Simulation summary

Compound & Space group & Method & Result \\
\hline
La5Pb3C & P63/mcm & r²SCAN & mean atoms-in-molecules (AIM) basin volume for La 25.6 Å³; mean atoms-in-molecules (AIM) basin volume for Pb 44.2 Å³; mean atoms-in-molecules (AIM) basin volume for C 19.7 Å³ \\
tetragonal Au2AgIn & I-4m2 & r²SCAN & mean atoms-in-molecules (AIM) basin volume for Au 20.3 Å³; mean atoms-in-molecules (AIM) basin volume for Ag 16.6 Å³; mean atoms-in-molecules (AIM) basin volume for In 16.2 Å³ \\
H-form phosphorus(V) oxide & - & r2SCAN+rVV10 & mean atoms-in-molecules (AIM) basin volume for P 3.1 Å³; mean atoms-in-molecules (AIM) basin volume for O 17.0 Å³ \\
Magnéli phase tetravanadium heptoxide & - & r2SCAN+U & mean atoms-in-molecules (AIM) basin volume for V 7.4 Å³; mean atoms-in-molecules (AIM) basin volume for O 11.7 Å³ \\
tetragonal Ta4Nb4Pd & I4/mmm & r²SCAN & mean atoms-in-molecules (AIM) basin volume for Ta 17.7 Å³; mean atoms-in-molecules (AIM) basin volume for Nb 16.9 Å³; mean atoms-in-molecules (AIM) basin volume for Pd 19.9 Å³ \\
Ca2IrSi3 & Fmmm & r²SCAN & mean atoms-in-molecules (AIM) basin volume for Ca 13.8 Å³; mean atoms-in-molecules (AIM) basin volume for Ir 31.9 Å³; mean atoms-in-molecules (AIM) basin volume for Si 21.9 Å³ \\
rhombohedral Eu2SI2 & R-3m & r2SCAN+rVV10 & mean atoms-in-molecules (AIM) basin volume for Eu 20.9 Å³; mean atoms-in-molecules (AIM) basin volume for S 32.7 Å³; mean atoms-in-molecules (AIM) basin volume for I 49.0 Å³ \\
hexagonal DyPdSb & P63mc & r²SCAN & mean atoms-in-molecules (AIM) basin volume for Dy 17.0 Å³; mean atoms-in-molecules (AIM) basin volume for Pd 22.1 Å³; mean atoms-in-molecules (AIM) basin volume for Sb 28.0 Å³ \\
cubic Co2Pd2O7 & Fd-3m & r2SCAN+U & mean atoms-in-molecules (AIM) basin volume for Co 8.9 Å³; mean atoms-in-molecules (AIM) basin volume for Pd 11.0 Å³; mean atoms-in-molecules (AIM) basin volume for O 10.2 Å³ \\
cubic CaGaF6 & Fm-3m & r²SCAN & mean atoms-in-molecules (AIM) basin volume for Ca 12.0 Å³; mean atoms-in-molecules (AIM) basin volume for Ga 6.3 Å³; mean atoms-in-molecules (AIM) basin volume for F 17.0 Å³ \\
tetragonal Mn4CoRu3 & P4/mmm & r²SCAN & mean atoms-in-molecules (AIM) basin volume for Mn 10.3 Å³; mean atoms-in-molecules (AIM) basin volume for Co 12.9 Å³; mean atoms-in-molecules (AIM) basin volume for Ru 16.6 Å³ \\
CsRb2IrF6 & Pmmn & r²SCAN & mean atoms-in-molecules (AIM) basin volume for Cs 35.8 Å³; mean atoms-in-molecules (AIM) basin volume for Rb 25.6 Å³; mean atoms-in-molecules (AIM) basin volume for Ir 13.7 Å³; mean atoms-in-molecules (AIM) basin volume for F 15.5 Å³ \\
orthorhombic Sc4GeBr6 & Pbam & r2SCAN+rVV10 & mean atoms-in-molecules (AIM) basin volume for Sc 11.5 Å³; mean atoms-in-molecules (AIM) basin volume for Ge 30.3 Å³; mean atoms-in-molecules (AIM) basin volume for Br 35.1 Å³ \\
tetragonal La2Ni3CuGe4 & P-4m2 & r²SCAN & mean atoms-in-molecules (AIM) basin volume for La 20.6 Å³; mean atoms-in-molecules (AIM) basin volume for Ni 14.7 Å³; mean atoms-in-molecules (AIM) basin volume for Cu 14.3 Å³; mean atoms-in-molecules (AIM) basin volume for Ge 18.3 Å³ \\
YMgNiZn & F-43m & r²SCAN & mean atoms-in-molecules (AIM) basin volume for Y 15.6 Å³; mean atoms-in-molecules (AIM) basin volume for Mg 6.5 Å³; mean atoms-in-molecules (AIM) basin volume for Ni 25.4 Å³; mean atoms-in-molecules (AIM) basin volume for Zn 25.1 Å³ \\
Ba8PtO2 & C2/m & r2SCAN+rVV10 & mean atoms-in-molecules (AIM) basin volume for Ba 56.6 Å³; mean atoms-in-molecules (AIM) basin volume for Pt 47.7 Å³; mean atoms-in-molecules (AIM) basin volume for O 19.3 Å³ \\
tetragonal Sc2Cu2Al & P4/mbm & r²SCAN & mean atoms-in-molecules (AIM) basin volume for Sc 11.3 Å³; mean atoms-in-molecules (AIM) basin volume for Cu 20.9 Å³; mean atoms-in-molecules (AIM) basin volume for Al 20.4 Å³ \\
monoclinic Tl2Sb2OF10 & P2/c & r²SCAN & mean atoms-in-molecules (AIM) basin volume for Tl 29.5 Å³; mean atoms-in-molecules (AIM) basin volume for Sb 8.3 Å³; mean atoms-in-molecules (AIM) basin volume for O 15.0 Å³; mean atoms-in-molecules (AIM) basin volume for F 15.2 Å³ \\
MgPtF6 & R-3 & r²SCAN & mean atoms-in-molecules (AIM) basin volume for Mg 4.5 Å³; mean atoms-in-molecules (AIM) basin volume for Pt 12.0 Å³; mean atoms-in-molecules (AIM) basin volume for F 13.6 Å³ \\
Zr3Cu2Zn & Fd-3m & r²SCAN & mean atoms-in-molecules (AIM) basin volume for Zr 18.7 Å³; mean atoms-in-molecules (AIM) basin volume for Cu 16.2 Å³; mean atoms-in-molecules (AIM) basin volume for Zn 15.1 Å³ \\
tetragonal RbEu4F10 & I4/mmm & r²SCAN & mean atoms-in-molecules (AIM) basin volume for Rb 24.6 Å³; mean atoms-in-molecules (AIM) basin volume for Eu 17.4 Å³; mean atoms-in-molecules (AIM) basin volume for F 15.4 Å³ \\
monoclinic Fe3CoAs8 & P2/m & r²SCAN & mean atoms-in-molecules (AIM) basin volume for Fe 10.7 Å³; mean atoms-in-molecules (AIM) basin volume for Co 11.0 Å³; mean atoms-in-molecules (AIM) basin volume for As 17.5 Å³ \\
orthorhombic Sr6Rh2Sn & Immm & r²SCAN & mean atoms-in-molecules (AIM) basin volume for Sr 25.0 Å³; mean atoms-in-molecules (AIM) basin volume for Rh 38.9 Å³; mean atoms-in-molecules (AIM) basin volume for Sn 63.7 Å³ \\
monoclinic ordered Ba0.75Ca0.25I2 & Cm & r2SCAN+rVV10 & mean atoms-in-molecules (AIM) basin volume for Ba 29.3 Å³; mean atoms-in-molecules (AIM) basin volume for Ca 15.3 Å³; mean atoms-in-molecules (AIM) basin volume for I 53.7 Å³ \\